Calculated properties

C-type Y2O3, vacancy–Hf defect pair (V_Y–Hf_Y), charge -1, spin 1/2, on the Y site with 6 O at a mean 2.28 Å and the Y site with 6 O at a mean 2.28 Å, about C1 symmetry, nucleus: Y with 6 O at 2.21 to 2.37 Å, 2.28 Å from the atom with the most spin; DD-PBE0 on HSE06 geometries (remark: this charge is never the stable one); site spin magnetisation (Voronoi-cell integration) -0.009 electrons
amorphous InGaZnO4, reaction Ga-O + HCl → Ga-Cl + H-O of one molecule with one Ga-O bond, at one 1.87 Å bond picked as typical, with the attacked Ga bonded to 5 O, and the leaving O to 1 Ga, 2 Zn and 1 In at angles of 103°, 106° and 131° to the bond, before the molecule comes; r²SCAN+rVV10 (remark: a learned potential made the glass); Bader charge on the attacked Ga atom 1.92 e; Bader charge q(O) of the leaving atom -1.30 e
bare (111)-oriented nickel surface, ordered monolayer of the thiol C12H26S (R-SH → RS* + ½ H2, R = dodecyl), 4.81 molecules per nm², 1 per cell; optB88-vdW on rev-vdW-DF2 geometries (remark: not checked against measurements); reaction energy per molecule relative to the uncoated surface and gas-phase molecules (negative = favorable) -2.96 eV
a-HfO2/a-SiO2 stack, O vacancy with added H (charge +1; at the interface; nearest its centre are H at 0.0 Å, Si at 1.5 Å and Hf at 2.3 Å) in a stack; PBEsol on HSE06 geometries (remark: atoms' shifts narrowly missed their lab check; one small model of the interface); defect-induced initial-state Si 2p core-level shift for one atom 1.5 Å from the defect center 0.69 eV; defect-induced initial-state Hf 4f core-level shift for one atom 2.3 Å from the defect center 0.45 eV; defect-induced initial-state O 1s core-level shift for one atom 2.4 Å from the defect center 0.51 eV; defect-induced initial-state O 1s core-level shift for one atom 2.5 Å from the defect center 0.54 eV; initial-state contribution to the defect-induced O 1s binding-energy shift ΔE_B of an individual atom 2.6 Å from the defect center (algebraically lower of 2 distinct shifts at that distance) 0.56 eV; defect-induced initial-state O 1s binding-energy shift for one atom 2.6 Å from the defect center (higher-valued of 2 site types at that distance) 0.66 eV
fluorinated (-111) facet of m-HfO2 (θ_F = 18.3 nm⁻²), C atom (bonded to 3 H and N; one of 8 alike) of intact adsorbed Zr(NMe2)4, coverage 0.76 per nm²; r²SCAN ΔSCF on r²SCAN+rVV10 geometries (remark: its lab check passed, but had no case like this; the surface is metastable, as it has a lower form; a bond of the surface opens); binding energy E_b of the carbon 1s level with respect to the vacuum level of the surface without adsorbates (calibrated to one measured line) 292.26 eV
the aqueous conversion of [Co(C2H7NO)2(H2O)2]³⁺ (octahedral, singlet, ligand bound by 2 alcohol OH and 2 amine N, protonated at coordinated alcohol O ×2) to [Co(C2H7NO)2(H2O)3]³⁺ (octahedral, quintet, ligand bound by 1 alcohol O, 1 alcohol OH and 1 amine N, protonated at amine N and coordinated alcohol O), balanced by liquid water; ligand, in any protonation state: ethanolamine; r²SCAN-D4/SMD//B3LYP-D4 with no outer waters (remark: not checked against measurements); change in standard Gibbs free energy at 25 °C 37.7 kJ mol⁻¹
second intermediate in the aqueous oxidation of the Si-Si bond of SiF3-SiH2F (a cluster model of silicon) by HO2⁻, 3 further explicit waters, etchant at 1 mol/L, multistep oxidation; at this point: with the bond whole; B3LYP-D4/C-PCM; Si–Si(leaving group) distance 2.363 angstrom
ZrSiO4 (I41/amd), vacancy of O next to interstitial H, charge -2, spin 1/2, about C1 symmetry, nucleus: O with 1 Si at 1.62 Å and 2 Zr at 2.10 to 2.29 Å, 2.29 Å from the atom with the most spin; r²SCAN on HSE06 geometries (remark: in a test radical the isotropic part was over 25% off the all-electron value); isotropic part of the ¹⁷O hyperfine tensor -7.23 MHz; anisotropic ¹⁷O hyperfine coupling constant b (A∥ = a + 2b) -3.31 MHz
p(2×2) asymmetric-dimer phase of clean Si0.5Ge0.5(100), surface Si atom (bonded to Si and 2 Ge, and to O of the adsorbate; 4.2 Å below the adsorbate-free surface's top heavy atom) beside reacted RuO4 (split into ORu (on Ge and Si), 2 × O (on Ge and Si) and O (on Si)), coverage 0.82 per nm²; r²SCAN on r²SCAN+rVV10 geometries (remark: one random arrangement of the alloy; other products may be lower); initial-state Bader charge of Si (no core hole) 1.05 e; atoms-in-molecules (AIM) charge on Si with the core vacancy present and its charge counted 0.19 e
tetragonal SrTiO3 (I4/mcm), Pd substitutional on Ti (Pd_Ti), net spin 1 μB at charge -1 and 2 μB at charge -2; DFT (r2SCAN) (remark: depends on the cell's size; may include a distortion of the host itself; from an extrapolated curve; such values missed their lab check); reorganisation energy λ for q = -2, starting at the q = -1 equilibrium geometry 1.01 eV; Huang–Rhys factor for lattice relaxation after the charge-state change -1 → -2, evaluated in charge state -2 26
amorphous In2O3 (a-In2O3), In atom (with a share of the trapped electrons; neighbours O at 2.14, 2.22, 2.22 and 2.29 Å; nearest metal In at 3.04 Å; 1.91 Å from the defect) at an O vacancy (charge 0; the missing O was bonded to 4 In; nearest metals In at 1.9 Å, In at 2.0 Å, In at 2.4 Å, In at 2.5 Å and In at 3.6 Å); HSE06 ΔSCF on r²SCAN geometries (remark: not checked against measurements; a learned potential made the glass; it may ionize in a larger cell); ΔBE(In 3d) relative to the In mean in the defect-free film -0.43 eV
bare GaN(10-10), band of the rock of CH3 bonded to N (the 2nd highest in wavenumber of 3 such; one mode per cell) at the reacting site after the step SiMe3(NMe2) → SiMe3* + NMe2*, 1.0 nm² cell; DFT-PBEsol (remark: not checked against measurements; the product may have lower forms; rough, from few k-points); absolute IR intensity A per cell (E ∥ surface, both directions summed) 0.1 km/mol
supported Sb_2 cluster on Ru(0001) with a quarter-monolayer (2×2) adlayer of hcp-site O, unreacted with the surface; r²SCAN+rVV10 (remark: this method missed its lab check; rests on an intact structure that is metastable against reacting with the surface; the slab's magnetism may be an artefact); flat-lying to heaped or upright conversion energy 3.01 eV
bare AlN(10-10), surface Al atom (bonded to 3 N, and to F of the adsorbate; 0.1 Å below the adsorbate-free surface's top heavy atom) beside intact adsorbed hexafluorobutadiene, coverage 1.08 per nm²; r²SCAN ΔSCF on r²SCAN+rVV10 geometries (remark: its lab check passed, but had no case like this; at best metastable, as a reacted form is lower); E_B(Al 2p3/2) − E_B(substrate Al 2p3/2) 0.76 eV; Al 2p3/2 BE shift from the substrate line (initial-state part only) 0.51 eV; screening component of the substrate-referenced aluminum 2p3/2 binding-energy shift 0.25 eV
excess Sb atom in non-crystalline NbN, relaxed from the largest voids, mean over sites; PBEsol on r²SCAN geometries (remark: the same calculation in r2SCAN missed its lab check; a learned potential made the glass; other atoms move most in some hops; an estimate, as the glass settled further at some sites; the glass settled further at some sites; single hops understate the barrier to diffusion); solution energy at the saddle point of the lowest-barrier hop, relative to bulk Sb 3.60 eV
bare Si(100), with buckled dimers (p(2×2)), surface Si atom (bonded to 3 Si, and to N of the adsorbate; 0.2 Å below the adsorbate-free surface's top heavy atom) beside reacted Ta(NtBu)(NEt2)3 (split into C12H29N3Ta (on Si) and C4H10N (on Si)), coverage 0.42 per nm²; HSE06 ΔSCF on r²SCAN+rVV10 geometries (remark: its lab check passed, but had no case like this; other products may be lower); binding energy E_b of the silicon 2p3/2 level with respect to the vacuum level of the surface without adsorbates (calibrated to one measured line) 104.43 eV; E_B(Si 2p3/2) − E_B(substrate Si 2p3/2) 0.13 eV
CH3O* → CH3* + O* on the Mo/Si-terminated (110) surface of tetragonal MoSi2; RPBE//rev-vdW-DF2 (remark: not checked against measurements); reaction energy at infinite separation of the adsorbed species -0.57 eV
reaction Cu(CF3C(O)CC(CF3)O)(cod)* → Cu(cod)* + CF3C(O)CC(CF3)O* on Cu(111), cod: 1,5-cyclooctadiene; optB88-vdW//rev-vdW-DF2 (remark: the same calculation in rev-vdW-DF2 missed its lab check; no saddle, as the path falls straight to the products; the top lies below the separated reactants or products); activation energy along the proposed path, from the adsorbed reactant 0.00 eV
the product complex of the gas-phase ligand exchange MoF6 + In(CH3)3 → Mo(CH3)F5 + In(CH3)2F, singlet; PW6B95-D3(BJ)//ωB97X-D3(BJ) (remark: not checked against measurements); enthalpy minus the summed enthalpies of the isolated reactants, all at 298 K -133.2 kJ mol⁻¹
organosilicate glass (SiCOH) with CH2 as a quarter of its bridges (modelled as Si32C16O48H32), reaction Si-O + H2S → Si-SH + H-O of one molecule with one Si-O bond, at one 1.62 Å bond picked as typical, with the attacked Si bonded to 3 O and 1 C, and the leaving O to 2 Si at an angle of 133° to the bond; transition-state theory on r²SCAN+rVV10 (remark: not checked against measurements; the glass is a bond-switching model; may be several orders of magnitude too high; the attacked bond doesn't fully break; no tunnelling or back reaction); log10 of the rate constant in s⁻¹ from the pre-reaction complex at 25 °C -37.7; lg r at 25 °C (reaction frequency r per bond in s⁻¹, gas uptake equilibrated at 1 bar) -37.7
adsorbate-free amorphous Al2O3, one impact of a neutral 35 eV Ar atom, incident along the normal, aimed at a point 0.1 Å from the highest atom, which is O, on a line that passes 0.10 Å from O at the top and 1.49 Å from Al 0.5 Å below the top, slab at 0 K; r²SCAN molecular dynamics (remark: the total energy wasn't well conserved; one trajectory, not a mean; a learned potential made the glass); kinetic energy of the retained atoms at the end of the 388 fs run 7.88 eV; potential energy change at the end of the simulation (388 fs) 10.56 eV; dissipated energy E_diss from damping that mimics the surrounding solid (end of run, 388 fs) 16.63 eV
polar orthorhombic (Pca21) ZrO2 with La on 6.25% of the cation sites and compensating vacancies on 1.56% of the O sites, (001) film at +2% biaxial strain, one quasi-random Zr30La2O63 cell, lowest unconstrained path found for polarization reversal in 32 formula units; HSE06 on r²SCAN+rVV10 geometries (remark: not checked against measurements); polarization switching barrier 27.0 meV per formula unit
(0001)-oriented wurtzite Al0.67Sc0.33N between short-circuited titanium-terminated TiN(111) electrodes, 8 cation planes thick, ordered alloy with zigzag chains of the rarer cation, rock-salt TiN strained to fit the film, abrupt single-domain model, polarized from bottom to top, with one added N atom in the layer of cation plane 5 from the bottom, one per 55 Å², neutral cell, planes counted from the interface that the polarization points away from; r²SCAN+rVV10 (remark: not checked against measurements; the electrode is strained by up to 5.6%); avg. cation Bader charge, cation plane no. 1 2.15 e; avg. cation Bader charge, cation plane no. 2 2.23 e; avg. cation Bader charge, cation plane no. 3 2.23 e; avg. cation Bader charge, cation plane no. 4 2.23 e; avg. cation Bader charge, cation plane no. 5 2.23 e; avg. cation Bader charge, cation plane no. 6 2.23 e
the reaction Rh(EtCp)* → Rh* + (EtCp)* on Rh(100); optB88-vdW//rev-vdW-DF2 (remark: the same calculation in rev-vdW-DF2 missed its lab check; DFT didn't follow the whole path); energy barrier for the surface reaction from the adsorbed initial state 1.07 eV
Ni2Si (Pnma), Os solute, rich limits set by the pure elements or spontaneous vacancies, ignoring other compounds; PBEsol on r²SCAN geometries (remark: the same calculation in r2SCAN missed its lab check); equilibrium activation energy Q for diffusion via Ni vacancies in the Ni-rich limit, measured from its lowest-energy site 2.83 eV; Q (V_Ni mechanism, equilibrium, Si-rich, from the most stable site) 1.89 eV
hydroxylated rutile SnO2(110), with 4.7 terminal OH and 4.7 bridging OH per nm², ordered monolayer of the aminosilane C8H21NSi (O-H* + R-SiMe2(NMe2) → O-SiMe2R* + HNMe2, R = butyl); r²SCAN+rVV10 on rev-vdW-DF2 geometries (remark: not checked against measurements; sensitive to the slab's thickness; a small difference, which magnifies errors); incremental reaction energy per added molecule (2.33 → 3.11 nm⁻², negative if exothermic) 0.3 eV
bare (111)-oriented iridium surface, ordered monolayer of the amine C6H7N (R-NH2 → RNH2*, R = phenyl), 3.93 molecules per nm², 2 per cell; rev-vdW-DF2 (remark: this kind of calculation missed its lab check; such tilts were far too large); average tilt of the tails away from the perpendicular to the surface 46 °
luzonite-type Ga3AlAs4, Mn interstitial (Mn_i), an ordered alloy, in the growth that favours it most, with chemical potentials relative to the elements of -0.37 eV for Mn; r²SCAN with HSE06 band edges (remark: a lower state may be missing; not checked against measurements); ΔE_f(q = +2) with the Fermi energy at the VBM 0.37 eV; ΔE_f(q = +1) with the Fermi energy at the VBM 1.42 eV; ΔE_f(q = 0) with the Fermi energy at the VBM 2.91 eV; ΔE_f(q = -1) with the Fermi energy at the VBM 5.01 eV; midgap formation energy 2.04 eV
V adatom on freestanding 1H-MoS2 (monolayer) with one Mo atom substituted by Re, where it lands, in a periodic sheet of 81 atoms; r²SCAN+rVV10; ε_HOMO relative to E_vac on the atom's side -4.37 eV; lowest unoccupied level relative to vacuum on the atom side -3.98 eV
α-cristobalite SiO2(101) with a single-silanol density of 4.9 nm⁻², reaction O-AlMe(OH)* + H2O → O-Al(OH)2* + CH4 (co-reactant's ligand exchange; following O-H* + AlMe3 → O-AlMe2* + CH4 and then O-AlMe2* + H2O → O-AlMe(OH)* + CH4; the grafted Al is bonded to one O and one OH of the surface), 1.63 nm² cell; rev-vdW-DF2//r²SCAN+rVV10 (remark: not checked against measurements; includes a rearrangement of the surface); binding energy of the reactant to the surface (negative if bound) -1.00 eV
gas-phase dissociative electron attachment e⁻ + Y(NH2)(NMe2)2 → Y(NMe2)2⁻ + NH2; CCSD(T)//ωB97X-D3(BJ) (remark: not checked against measurements); thermodynamic threshold energy at 0 K 3.23 eV
dissociation of adsorbed H2 into 2 adsorbed H on Al/Ni-terminated NiAl(110) precovered with H at 14.9 atoms/nm², 0.94 nm² cell; optB88-vdW//rev-vdW-DF2 (remark: not checked against measurements; the layer rearranges into a higher form than its reference, and a lower one may exist); reaction energy at infinite separation of the adsorbed species -0.07 eV